Computed values

Task: estimate the DFT (r2SCAN) result for InCuO [R-3m].
Answer: theoretical VBM–CBM gap 0.00 eV

Q: What does hybrid DFT (HSE06) give for zirconium titanium sulfide (ZrTiS2) [Pmma]?
A: The theoretical VBM–CBM gap is 0.00 eV.